Calculated properties

With MACE-MPA-0 (machine-learned potential), we obtain for Sr2IrBiO6 (P-1) (remark: not the ground state; doubtful) a formation energy of -1.90 eV per atom.

Calculations on LaPtGa3 (I4mm) with HSE06 yield a density of states within about 0.2 eV of the Fermi level of 0.365 states/eV per atom.

With PET-MAD-S 1.6 (machine-learned potential), we obtain for a (100)-oriented LaPtGe3 surface (P2/m) (8.5 Å film) a surface energy of 1.06 J/m².

With HSE06, we obtain for a substitutional Zn impurity at the Fe site (ZnFe) (site 3 of 4) in Fe7Co5Pd2 (P4/mmm) (14.3% Zn) a density of states within about 0.4 eV of the Fermi level of 0.262 states/eV per atom, a spin polarisation near the Fermi level of -11.19 %, a net spin moment of the cell of 28.99 μB and a largest spin moment on one atom of 3.553 μB.

Calculations on a (100)-oriented Li2Ta3N5 surface (C2/m) (9.7 Å film) with HSE06 yield a density of states within about 0.2 eV of the Fermi level of 0.113 states/eV per atom.

Calculations on Mg2Sc2CoPd7Ga4 (Immm) (close pair) with r2SCAN yield a shortest distance between the two Co atoms of 3.065 Å.

With PBEsol, we obtain for MgLa3Pt2AuIn2 (Amm2) a formation energy of -0.88 eV per atom.

Calculations on MgRuGa (I4mm) with PBEsol+DMFT yield a largest lasting moment of a d shell in the paramagnet of 0.059 μB, a largest instantaneous moment of a d shell of 1.375 μB and a mass enhancement of the quasiparticles of 1.111.

Calculations on a (100)-oriented Tl2HgSnTe4 surface (I-42m) (16.8 Å film) with PET-OMAD-S (machine-learned potential) yield a surface energy of 0.17 J/m².

With PBEsol+SOC, we obtain for the (11-20) surface of UAuSn (P63/mmc) (5.0 Å film) a work function of 4.08 eV.

With LDA, we obtain for ordered Mg0.875Hg0.125S0.25Te0.75 (Pm) a hole mass (harmonic mean over directions) of 0.382 m_e.

With r²SCAN+D3(BJ)-ATM, we obtain for a neutral La vacancy (VLa) in La2PoH4 (R-3m) (49-atom cell, from the pure elements) a formation energy of 7.60 eV.

With HISS, we obtain for the (11-20) surface of MgCdS2 (R3m) (4.1 Å film) a computed smallest direct gap of 4.147 eV.

With SOGGA, we obtain for a substitutional Sb impurity at the As site (SbAs) in Sc3AsS2 (P-3m1) (1 in 4) a density of states within about 0.4 eV of the Fermi level of 0.416 states/eV per atom.

With PET-MAD-S 1.6 (machine-learned potential), we obtain for ordered La4PtSeTe0.5S1.5 (C2/m) a shear modulus (Hill average) of 32.67 GPa, a Young's modulus (Hill average) of 84.72 GPa, a highest zone-centre vibration of the computed cell of 246.6 cm⁻¹, an energy of mixing from La4PtSeS2 and La4PtSeTe2 in the Imma structure of 20.16 meV/atom, a Poisson's ratio (Hill average) of 0.296 and a longitudinal speed of sound in a polycrystal of 4.019 km/s.

With PBEsol, we obtain for ordered Sr0.5Ca0.5AsP2 (P1) a shear modulus (Hill average) of 27.94 GPa, a Young's modulus (Hill average) of 70.95 GPa, a highest zone-centre vibration of the computed cell of 443.5 cm⁻¹, an energy of mixing from CaAsP2 and SrAsP2 in the P-1 structure of 6.652 meV/atom, a Poisson's ratio (Hill average) of 0.270 and a longitudinal speed of sound in a polycrystal of 4.823 km/s.

Calculations on a (010)-oriented Ag2HgSiS3Te surface (Cm) (11.9 Å film) with PBEsol yield a surface energy of 0.28 J/m².

Calculations on a (110)-oriented Y3PdCu2 surface (P4/mmm) (4.9 Å film) with r2SCAN yield a work function of 3.06 eV.

With r2SCAN, we obtain for the (10-10) surface of Ca2Cu3Zn (P63/mmc) (4.6 Å film) a computed band gap of 0.00 eV.

Calculations on a substitutional Bi impurity at the Si site (BiSi) in Co2HfSi2 (I4/mmm) (1 in 10) with r2SCAN yield a lattice constant a of 3.741 Å, a lattice constant c of 9.768 Å, a mean distance from the doped site to its 5 nearest neighbours of 2.490 Å and a change in volume per atom of 4.590 %.

Calculations on Cu5Al2Si (I4/mmm) with optB86b-vdW (remark: doubtful: it includes the strain energy of another functional's geometry) yield a formation energy of -0.08 eV per atom.

With r2SCAN, we obtain for a (100)-oriented ordered CdSe0.4Te0.6 surface (Imm2) (9.0 Å film) an electron affinity of 3.91 eV.

Calculations on a neutral Ni vacancy (VNi) (site 2 of 2) in NbNi2 (P63/mmc) (36-atom cell, Ni-rich) with MACE-MPA-0 (machine-learned potential) yield a formation energy of 1.81 eV.

With vdW-DF-C09, we obtain for a substitutional Ir impurity at the Ta site (IrTa) in orthorhombic lanthanum tantalate (1 in 4) (remark: doubtful: it includes the strain energy of another functional's geometry) a substitution energy of 8.55 eV.

With HSE06, we obtain for the (11-20) surface of Ti2AgAl3 (P3m1) (8.7 Å film) a work function of 3.74 eV.

Calculations on a neutral Ca vacancy (VCa) in Ca2PbI6 (P-31m) (27-atom cell) with mBEEF (remark: doubtful) yield a net spin moment of the cell of 1.998 μB.

Calculations on a neutral Pb-on-Te antisite defect (PbTe) (site 2 of 4) in Pb3Sn3Se2Te4 (Cm) (36-atom cell) with PBEsol yield a computed gap between filled and empty levels of 0.000 eV.

With optB88-vdW, we obtain for a (10-10)-oriented Hf3Ti3Ge2Si surface (P-62m) (18.1 Å film) a work function of 3.94 eV.

With PBEsol, we obtain for ZnIn2SeS3 (Cm) a longitudinal speed of sound in a polycrystal of 3.930 km/s, a transverse speed of sound in a polycrystal of 2.182 km/s and an elastic Debye temperature of 250.2 K.

With PBEsol, we obtain for a (10-10)-oriented MgIn2 surface (P-62m) (19.4 Å film) a work function of 3.74 eV.

Calculations on rhombohedral perovskite potassium niobium oxide with B3PW91 yield a computed widest gap near the Fermi level of 3.995 eV and a computed gap between filled and empty levels of 3.995 eV.

With PBEsol, we obtain for Au5Cu2 (C2/c) a density of states within about 0.4 eV of the Fermi level of 0.314 states/eV per atom.